CoNiCu2 (space group R3m) | SOGGA (remark: doubtful: it includes the strain energy of another functional's geometry) | formation energy: 0.05 eV per atom
orthorhombic Al$_{5}$Sb$_{3}$Se$_{3}$ (space group Pmm2) | PET-OMat-S (machine-learned potential) | formation energy: -0.43 eV per atom
orthorhombic Ir$_{4}$CoY (space group Cmmm) | MACE-MPA-0 (machine-learned potential) | formation energy: -0.27 eV per atom
cubic BiRb$_{3}$ | PBEsol+D3(BJ) (remark: doubtful: it includes the strain energy of another functional's geometry) | formation energy: -0.38 eV per atom
Pb3Sn2SeTe4 (space group I4/mmm) | optPBE-vdW (remark: doubtful: it includes the strain energy of another functional's geometry) | formation energy: -0.40 eV per atom
orthorhombic VAg$_{2}$BaSe$_{4}$ (space group I222) | AM05 (remark: doubtful: it includes the strain energy of another functional's geometry) | formation energy: -0.75 eV per atom
tetragonal InLa$_{4}$Te$_{3}$ (space group I4/mmm) | DFT (PBEsol) | formation energy: -1.32 eV per atom
orthorhombic SnMn$_{3}$N (space group Cmcm) | r2SCAN meta-GGA (remark: doubtful: it relaxed to a cell whose proportions differ from the given one's by over 8%) | formation energy: -0.21 eV per atom
hexagonal Sn$_{3}$Ag$_{2}$Au$_{3}$ (space group P6$_{3}$/mcm) | PET-MAD-S 1.6 (machine-learned potential) | formation energy: -0.03 eV per atom
monoclinic CdAg$_{2}$GeSe$_{3}$Te (space group Cm) | PET-OMAD-S (machine-learned potential) | formation energy: -0.21 eV per atom
Ta4Ru (space group I4/m) | r2SCAN+D3(BJ) | formation energy: -0.25 eV per atom
Ca2La2InSnGe4 (space group P2/m) | WC (remark: doubtful: it includes the strain energy of another functional's geometry) | formation energy: -0.73 eV per atom